1. Al2GaP2As in I4mm: SCAN density of states within about 0.2 eV of the Fermi level 0.389 states/eV per atom
2. Nb2Mn3Al in P4/mmm: PBEsol+DMFT calculated band gap 0.00 eV
3. Co3Ga in Cmcm, magnetic ordering: ferromagnetic: DFT (LDA) magnetic moment 0.73 μB/atom
4. Al4ZrTi2O12 in R-3, under uniaxial strain of -1.5% in the [11-20] direction: DFT-r2SCAN energy relative to the unstrained cell 2.313 meV/atom, uniaxial stress, positive in tension -4.794 GPa
5. V3PdCu in I4mm: DFT-r2SCAN density of states within about 0.2 eV of the Fermi level 0.823 states/eV per atom
6. Ba2Cu2MnO2Se2 in I4/mmm: MS1 magnetic moment 0.48 μB/atom
7. HfTa2Pt2S10 in C2/m, +4.5% biaxial strain in the (001) plane, other dimensions held: DFT (LDA) density of states within about 0.4 eV of the Fermi level 0.350 states/eV per atom
8. K4HgP2 in R-3m, biaxially strained by +0.5% in the (11-20) plane: DFT-r2SCAN (remark: doubtful) hole mass (harmonic mean over directions) 2.432 m_e